At the hybrid DFT (HSE06) level, Hg4SSe2Te in Pmm2 shows a calculated band gap of 0.00 eV.

According to DFT (PBEsol), La2Rh4NiPdB2 in I4/mmm (-3% axial strain in the [001] direction) (remark: without LO-TO splitting) has a top optical phonon of 678 cm-1.

At the TASK level, LaPdSn in P63/mmc shows a density of states within about 0.2 eV of the Fermi level of 0.527 states/eV per atom.

At the DFT (r2SCAN) level, BaLaRu2Ge2 in P4mm shows a phonon-limited resistivity at 300 K of 83.3 μΩ cm.

At the rVV10 level, ordered NbSe0.5S1.5 in P-3m1 shows an elastic constant C33 of 52.27 GPa, an elastic constant C44 of 14.34 GPa, a highest zone-centre vibration of the computed cell of 361.6 cm⁻¹, an energy of mixing from NbSe2 and NbS2 in the P-3m1 structure of -0.753 meV/atom and a Poisson's ratio (Hill average) of 0.235.

According to r2SCAN+D3(BJ), CdGa2GeO6 in P-3m1 has a volume of 11.6 Å³/atom.

According to PBEsol+U+SOC, Gd3Rb2TlS6 in C2/m (remark: doubtful: it includes the strain energy of another functional's geometry) has an energy of mixing from GdTlS2 and GdRbS2 in the R-3m structure of -3.066 meV/atom.

At the PET-OMat-S (machine-learned potential) level, RuCd2 in I4/mcm (with the lattice vectors of RuSn2) shows a highest zone-centre vibration of the computed cell of 248.2 cm⁻¹.

At the DFT (r2SCAN) level, Sr2Mg2SiGe in P4mm (-0.75% axial strain in the [110] direction) shows a lowest optical phonon at the zone centre (negative if imaginary) of 96.30 cm⁻¹.

According to hybrid DFT (HSE06), LaHgBiO in P4/nmm has an energy of formation of -1.63 eV/atom.

At the HISS level, Lu2C3N6 in R32 (+2.25% biaxial strain parallel to (10-10)) shows a calculated smallest direct gap of 5.455 eV.

According to DFT (r2SCAN), K2PdO2 in Immm has a highest zone-centre vibration of the computed cell of 535.1 cm⁻¹.

According to DFT (r2SCAN), HfNbCSn in P-6m2 has a density of 10.13 g/cm³, a mean distance to the nearest neighbour of 2.435 Å, a lattice constant a of 3.258 Å, a lattice constant c of 14.34 Å and a mean distance from the Hf site to its 3 nearest neighbours of 2.250 Å.

At the rVV10 level, Hf2ZrS2Te2Se2 in C2/m shows a volume of 26.8 Å³/atom.

At the DFT (LDA) level, Cd2Hg2Se2STe in Pm shows an elastic Debye temperature of 160.2 K.

According to PET-OMAD-S (machine-learned potential), CaNbP2 in R-3m (remark: without LO-TO splitting) has a top optical phonon of 349 cm-1.

At the r2SCAN+D3(BJ) level, ordered Hf0.5Zr0.5S2 in C2/m (-1.5% axial strain in the [010] direction) shows a calculated band gap of 1.10 eV.

According to PET-MAD-S 1.6 (machine-learned potential), Sn3Ge3S3TeSe2 in Cm has an energy of formation of -0.27 eV/atom.

According to DFT (PBEsol), SrIr2In2 in I4/mmm has a volume of 22.0 Å³/atom.

At the SG4 level, Al3BN2P2 in Cm shows a volume of 12.9 Å³/atom.

At the DFT (PBEsol) level, ZrSi in Pm-3m shows a calculated band gap of 0.00 eV. Measurements on ZrSi (B27, Pnma) find a band gap of 0 eV (metallic, no gap).

According to DFT (r2SCAN), Sr2YAgSe4 in P2/m (under an applied pressure of 2 GPa) has a lowest optical phonon at the zone centre (negative if imaginary) of 31.04 cm⁻¹, a mean electronic relative permittivity of 6.158 and a long-wavelength refractive index (mean over directions) of 2.481.

At the DFT (PBEsol) level, RbAgBr2 in R-3m shows a static permittivity of 8.4.

At the SCAN0 level, Li2AcInSe3S in Cm shows a calculated smallest direct gap of 4.344 eV.

At the OFR2 level, InAlGa2PSb3 in Cm shows an energy of formation of -0.21 eV/atom.

According to hybrid DFT (HSE06), Mo2CuRh in P4/mmm (with the lattice vectors of Mo2IrRh) has a calculated band gap of 0.00 eV.

At the DFT (r2SCAN) level, NaAgAl2S4 in I-4 shows a volume of 21.9 Å³/atom.

According to PET-MAD-S 1.6 (machine-learned potential), IrRhIn2 in Pmmm (remark: doubtful: it relaxed to a cell whose proportions differ from the given one's by over 8%) has a bulk modulus of 158 GPa.

According to PET-MAD-S 1.6 (machine-learned potential), Cd6SSe4Te in P3m1 has an energy of formation of -0.73 eV/atom.

At the hybrid DFT (HSE06) level, ordered Sn0.5Ge0.5S2 in I-4 (+4.5% biaxial strain parallel to (100)) (remark: without LO-TO splitting) shows a top optical phonon of 391 cm-1.

According to PET-OMAD-S (machine-learned potential), Cs2ZnGeCl6 in Fm-3m has an energy of formation of -1.45 eV/atom.

According to DFT (PBEsol), MgZn4SSe4 in R3m has an energy of formation of -0.79 eV/atom.